{"compound": "amorphous In-Ga-Zn oxide (In:Ga:Zn = 2:1:1)", "system": "O atom (neighbours In at 2.07 Å (which has 5 O), In at 2.15 Å (6 O), In at 2.17 Å (5 O)), defect-free, quenched sample 2, 1 eV broadening, energy scale calibrated to ZnO's measured peak", "method": "LAK with a full core hole on r2SCAN geometries", "remark": "not checked against measurements; a learned potential made the glass", "maximum cross-section σ_max of the 1st of 3 O K-edge absorption peaks [Mb]": 0.91, "O K-edge absorption cross section at the 2nd of 3 peaks [Mb]": 0.79, "photoabsorption cross-section σ at the 3rd of 3 O K-edge peaks [Mb]": 0.39}